Simulation summary

DFT (r2SCAN) run on Cu2MgSiSe2S2 in C2, at 300 K finished: frequency below which phonons contribute 50% of κL in 100 nm grains = 45 cm^-1, frequency below which phonons contribute 90% of κL in 100 nm grains = 107 cm^-1
r²SCAN+rVV10 run on LaMg3As3 in R-3, at 600 K finished: frequency below which phonons contribute 50% of κL in 100 nm grains = 54 cm^-1, frequency below which phonons contribute 90% of κL in 100 nm grains = 113 cm^-1
r²SCAN+rVV10 run on SiAsS in P-1, at 600 K finished: frequency below which phonons contribute 50% of κL in 100 nm grains = 65 cm^-1, frequency below which phonons contribute 90% of κL in 100 nm grains = 181 cm^-1
r²SCAN+rVV10 run on SrCaMgP2 in Cmc21, at 600 K finished: frequency below which phonons contribute 50% of κL in 100 nm grains = 62 cm^-1, frequency below which phonons contribute 90% of κL in 100 nm grains = 215 cm^-1